Simulation summary

According to PET-OMat-S (machine-learned potential), a nanosheet of VSn2PtS8 (-1.6% biaxial strain in its plane) has an energy relative to the unstrained cell of 5.123 meV/atom and a mean in-plane stress, positive in tension of -1.413 N/m.
According to PET-OMAD-S (machine-learned potential), Ge3C [P3m1] (-1.2% biaxial strain in the (10-10) plane) has an energy relative to the unstrained cell of 3.013 meV/atom and a mean in-plane stress, positive in tension of -2.482 GPa.
According to PBEsol, alpha-lithium aluminium oxide [R-3m] (-1.5% uniaxial strain along [0001], other dimensions held) has an energy relative to the unstrained cell of 1.362 meV/atom and a uniaxial stress, positive in tension of -3.717 GPa.
At the PBE level, RbYS2 [R-3m] (+2% biaxial strain in the (11-20) plane) shows an energy relative to the unstrained cell of 5.784 meV/atom and a mean in-plane stress, positive in tension of 1.683 GPa.
According to MACE-MPA-0 (machine-learned potential), barium ferroniobate [P4/mmm] (+1.5% biaxial strain in the (001) plane, other dimensions held) has an energy relative to the unstrained cell of 6.474 meV/atom and a mean in-plane stress, positive in tension of 4.765 GPa.
According to PBE, ScTaS2 [P-3m1] (+1.5% biaxial strain in the (11-20) plane) has an energy relative to the unstrained cell of 5.057 meV/atom and a mean in-plane stress, positive in tension of 3.554 GPa.
According to non-SCC DFTB (tight binding), stishovite (silicon(IV) oxide) [P4_2/mnm] (+2.4% uniaxial strain along [110]) has an energy relative to the unstrained cell of 7.910 meV/atom and a uniaxial stress, positive in tension of 13.68 GPa.
At the r2SCAN level, MgCdZn4O6 [Cm] (+1.8% shear strain between [001] and [010]) shows an energy relative to the unstrained cell of 0.444 meV/atom and a shear stress of 0.638 GPa.
According to LDA, CdHgAsI [R3m] (-3% biaxial strain in the (0001) plane) has an energy relative to the unstrained cell of 21.58 meV/atom and a mean in-plane stress, positive in tension of -3.812 GPa.
According to r2SCAN, AlCu [P4/mmm] (+2.25% biaxial strain in the (001) plane, other dimensions held) (remark: doubtful) has an energy relative to the unstrained cell of 11.57 meV/atom.
At the MACE-MPA-0+D3(BJ) (machine-learned potential) level, copper difluoride [Pbca] (+1% uniaxial strain along [100]) shows an energy relative to the unstrained cell of 0.216 meV/atom and a uniaxial stress, positive in tension of 0.600 GPa.
According to vdW-DF-C09, GaAl2B3N6 [Cm] (+1.5% uniaxial strain along [010], other dimensions held) has an energy relative to the unstrained cell of 3.904 meV/atom and a uniaxial stress, positive in tension of 9.139 GPa.
According to PET-OMAD-S+D3(BJ) (machine-learned potential), W2Mo2S7Te [P3m1] (+1.5% biaxial strain in the (0001) plane) has an energy relative to the unstrained cell of 6.626 meV/atom and a mean in-plane stress, positive in tension of 4.067 GPa.
According to Stillinger-Weber (force field), Cd4ZnTe5 [Cm] (-1% biaxial strain in the (001) plane) has an energy relative to the unstrained cell of 1.507 meV/atom and a mean in-plane stress, positive in tension of -0.744 GPa.
At the PET-OMat-S+D3(BJ) (machine-learned potential) level, MoSeTe [P3m1] (-1.5% biaxial strain in the (0001) plane) shows an energy relative to the unstrained cell of 5.828 meV/atom and a mean in-plane stress, positive in tension of -2.941 GPa.
At the PET-OMAD-S (machine-learned potential) level, Hf3ZrN2 [Amm2] (-1% biaxial strain in the (001) plane) shows an energy relative to the unstrained cell of 3.885 meV/atom and a mean in-plane stress, positive in tension of -4.151 GPa.
According to PET-OMat-S (machine-learned potential), Fe3Ni2 [P4/mmm] (-2% biaxial strain in the (001) plane) has an energy relative to the unstrained cell of 6.970 meV/atom and a mean in-plane stress, positive in tension of -5.055 GPa.
At the PET-OMAD-S (machine-learned potential) level, a nanosheet of GeSnS2Se2 (-2.4% biaxial strain in its plane) shows an energy relative to the unstrained cell of 13.34 meV/atom and a mean in-plane stress, positive in tension of -2.474 N/m.
According to Stillinger-Weber (force field), wurtzite zinc monoselenide (-2% biaxial strain in the (0001) plane) has an energy relative to the unstrained cell of 6.404 meV/atom and a mean in-plane stress, positive in tension of -2.340 GPa.
According to PBEsol, a nanosheet of Mn2AsPS6 (+1.5% biaxial strain in its plane) (remark: doubtful) has an energy relative to the unstrained cell of 3.839 meV/atom and a mean in-plane stress, positive in tension of 1.523 N/m.
At the PBEsol level, Pb3STe2 [I4/mmm] (-1.2% uniaxial strain along [001]) shows an energy relative to the unstrained cell of 1.901 meV/atom and a uniaxial stress, positive in tension of -1.650 GPa.
At the PET-MAD-S 1.6 (machine-learned potential) level, AuGaTe2 [P3m1] (+2% biaxial strain in the (0001) plane, other dimensions held) shows an energy relative to the unstrained cell of 9.130 meV/atom and a mean in-plane stress, positive in tension of 2.297 GPa.
According to PBE, MgZn4O5 [R3m] (-1.5% biaxial strain in the (0001) plane) has an energy relative to the unstrained cell of 4.828 meV/atom and a mean in-plane stress, positive in tension of -3.621 GPa.
At the GFN1-xTB (tight binding) level, GeSi3 [Pmn2_1] (+3% biaxial strain in the (010) plane, other dimensions held) shows an energy relative to the unstrained cell of 21.82 meV/atom and a mean in-plane stress, positive in tension of 4.659 GPa.
According to MACE-MPA-0 (machine-learned potential), RhIr3O8 [Cmmm] (+3.38% shear strain between [001] and [010]) has an energy relative to the unstrained cell of 3.740 meV/atom and a shear stress of 3.200 GPa.
At the rigid-ion Morse (force field) level, SnGe3O8 [Pmmm] (-3% biaxial strain in the (001) plane) shows an energy relative to the unstrained cell of 40.15 meV/atom and a mean in-plane stress, positive in tension of -22.68 GPa.
According to GFN1-xTB (tight binding), SiGe [R-3m] (+1% uniaxial strain along [11-20]) has an energy relative to the unstrained cell of 0.712 meV/atom and a uniaxial stress, positive in tension of 1.002 GPa.
At the PET-OMat-S (machine-learned potential) level, copper disulphide [Pa-3] (-3% uniaxial strain along [111], other dimensions held) shows an energy relative to the unstrained cell of 6.166 meV/atom and a uniaxial stress, positive in tension of -4.027 GPa.
According to optB88-vdW, tetragonal hafnium(IV) oxide (+3% uniaxial strain along [100]) has an energy relative to the unstrained cell of 6.671 meV/atom and a uniaxial stress, positive in tension of 6.337 GPa.
According to PET-MAD-S 1.6 (machine-learned potential), CaZrRh2In10 [Pmmm] (-2.4% uniaxial strain along [001]) has an energy relative to the unstrained cell of 3.969 meV/atom and a uniaxial stress, positive in tension of -2.338 GPa.
At the PBEsol level, InAlN2 [P3m1] (-0.8% biaxial strain in the (0001) plane) shows an energy relative to the unstrained cell of 1.759 meV/atom and a mean in-plane stress, positive in tension of -2.609 GPa.
According to GFN1-xTB (tight binding), GeSi2 [Cm] (+0.75% biaxial strain in the (001) plane) has an energy relative to the unstrained cell of 1.016 meV/atom and a mean in-plane stress, positive in tension of 0.954 GPa.